Calculated properties

HSE06 run on AuGeAs (C2, monoclinic) finished: computed band gap E_g = 0.48 eV
r2SCAN run on inverse perovskite Ca₃SnO finished: density = 3.79 g/cc, E_compound − E_competing phases = -60 meV atom⁻¹, cohesive energy E_c = 4.28 eV per atom
r2SCAN run on Ca₃YPt₄ (I4/mmm, tetragonal), (104) slab finished: work function φ = 2.90 eV
r2SCAN run on HgV2O6 (Pbcn) finished: formation enthalpy = -2.02 eV per atom
r²SCAN with independent particles and G0W0's gap, where absorption reaches 1 per μm run on MgO (Fm-3m), gap: G0W0, wavelength: 589, thickness: 500 finished: E(α = 1 μm⁻¹) = 8.14 eV
HSE06 run on Hg₃Se₂S (Cc, monoclinic) finished: computed band gap E_g = 0.00 eV
r2SCAN run on CdZnS₂ (I4̄2d, tetragonal), (102) slab finished: surface energy γ = 0.49 J m-2
the study of a defect (r²SCAN+rVV10, along one configuration coordinate) run on Ag₂HgGeSe₂S₂ (C2, monoclinic), point defect As_S finished: defect luminescence FWHM at 300 K = 0.27 eV, total Huang-Rhys (HR) factor of the defect centre = 17.1
rev-vdW-DF2 run on YGaTe3 (Cmc21) finished: net magnetic moment μ = 0.00 μB/atom
r²SCAN+rVV10 run on MgHg₂Se₃ (Imm2, orthorhombic) finished: density = 6.56 g/cc, E_compound − E_competing phases = 34 meV atom⁻¹, cohesive energy E_c = 2.51 eV per atom
r2SCAN run on La₃Ni₄Ga₄ (I4̄3m, cubic) finished: computed band gap E_g = 0.00 eV
r2SCAN run on MnSn (P6/mmm, hexagonal), (101̄0) slab finished: surface energy γ = 0.96 J m-2
r2SCAN run on stannite-type Cu₂HgSnSe₄, face: (0 0 1) finished: area-weighted mean surface energy from the Wulff construction = 0.35 J m-2, dominant facet family's share of the equilibrium crystal shape (ECS) area = 40 %, flatness of the equilibrium crystal shape = 1.29, elongation of the Wulff polyhedron = 1, sphericity of the Wulff shape = 0.93, energy of formation of a 5 nm nanocrystal = -0.264 eV per atom
HSE06 run on AgCrF4 (P21/c) finished: computed band gap E_g = 4.07 eV
a calculation of effective masses (r²SCAN on HSE06+D3's structure, without spin-orbit coupling) run on Bi₂In₄Se₉ (P2₁/m, monoclinic) finished: electron DOS mass = 0.44 m_e, hole DOS mass = 2.56 m_e, average hole effective mass = 1.21 m_e, smallest vertical gap to the next band up among states near the conduction band edge = 0.16 eV, effective electron mass m_n* in the direction of lowest mass = 0.19 m_e, effective mass m* of electrons along the axis of largest mass from the r²SCAN meta-GGA = 0.44 m_e
r2SCAN run on YSc₇B₁₆ (P6/mmm, hexagonal) finished: cell volume per atom = 10.3 Å³ per atom
derived from HSE06, and from the study of self-trapping (r²SCAN+rVV10, with the carrier's self-interaction removed), with any spin-orbit correction run on NaSH (sodium sulfhydrate) (P2₁/m, monoclinic) finished: computed bandgap with any SOC correction, minus the depth of the hole polaron level = 2.52 eV
HSE06 run on Sr₂Sc₂Sn₂O (I4/mmm, tetragonal) finished: computed band gap E_g = 0.00 eV
r²SCAN+U run on MgMnO(PO₄) (Cc, monoclinic) finished: cell volume per atom = 10.9 Å³ per atom
PBE0 run on Sc2Ge2O7 (Fd-3m) finished: cell volume per atom = 10.0 Å³ per atom
r²SCAN+rVV10 run on La3RhBi (Pnma), (001) surface finished: work function φ = 2.47 eV
r2SCAN run on CuZnPdO₄ (Imma, orthorhombic) finished: density = 6.50 g/cc, E_compound − E_competing phases = 78 meV atom⁻¹, cohesive energy E_c = 3.81 eV per atom
the study of a defect (r²SCAN+rVV10, against HSE06's band edges) run on InAsS₄ (I4̄, tetragonal), point defect Cr_As finished: ΔH_f of the defect at E_F = E_VBM + E_g/2 in its most favorable growth limit = 1.51 eV
r²SCAN0 run on Ba₇Sr₈SbO₂(O₂)₁₅ (P1, triclinic) (remark: the magnetic order is undecided) finished: maximum local magnetic moment = 0.84 μ_B, μ_0M = 0.02 T